Simulation summary

r2SCAN+rVV10 predicts that AgAuRu₂Se₅ [Pca2₁] has an atomic volume of 18.3 Å³/atom. HSE06 predicts that AgInCr₄S₈ thiospinel has a calculated band-gap energy of 1.29 eV. r2SCAN predicts that La₅Ta₂O₁₂ [C2/m] has a maximum local magnetic moment of 0.16 μB, a saturation magnetisation μ_0M_s of 0.00 T and a magnetic energy difference ΔE = E_other − E_FM (lowest-energy other order) of -9 meV per magnetic atom. r2SCAN+rVV10 gives NiSe₂ (nickel diselenide) [Pnma] a magnetic moment of 0.00 Bohr magnetons per atom. r2SCAN predicts that BaAs₂O₆ [P4₁32] has a magnetic moment of 0.00 Bohr magnetons per atom. r2SCAN gives Hf3In2Ga [P63/mmc] a magnetic moment of 0.23 Bohr magnetons per atom. HSE06 gives NaCaSb [Pnma] a calculated smallest valence-to-conduction band separation at the same k-point of 1.84 eV. r2SCAN gives BaMn₃Se₄ [P4̄3m] a maximum local magnetic moment of 4.33 μB, a saturation magnetisation μ_0M_s of 0.00 T and a magnetic energy difference ΔE = E_other − E_FM (lowest-energy other order) of -75 meV per magnetic atom. r2SCAN gives Ba3CS [R3m] a formation energy from the elements of -0.97 eV atom⁻¹. r2SCAN+rVV10 predicts that HfFe₃Ag₂As₄ [Pm] has a density of 8.58 g/cc, an energy relative to competing phases of 73 meV atom⁻¹, a cohesion energy of 4.25 eV atom⁻¹ and a DOS at the Fermi level of 0.40 per eV per atom. r2SCAN predicts that InMoO3 [P-1] has a formation energy from the elements of -1.74 eV atom⁻¹. r2SCAN+rVV10 predicts that ZnCO₃·5H₂O [P1] has a formation energy from the elements of -1.18 eV atom⁻¹. r2SCAN gives the (101) surface of RbK2LiGe3Si [P212121] a γ_surf of 0.32 J m⁻². r2SCAN gives TaSi [C2/m] a density of 11.18 g/cc, an energy relative to competing phases of 192 meV atom⁻¹, a cohesion energy of 6.70 eV atom⁻¹ and a DOS at the Fermi level of 0.48 per eV per atom. r2SCAN predicts that Na₂CuNiF₆ [P2₁/c] has a maximum altermagnetic spin splitting of 0.14 eV, an average altermagnetic spin splitting of 0.017 eV and an energy by which the lowest altermagnetic ordering is favored over its best non-AM competitor of 2.0 meV per magnetic atom. r2SCAN predicts that Zr₂Ga [I4/mcm] has a modulus of rigidity of 58.4 GPa and a Young modulus of 149 GPa.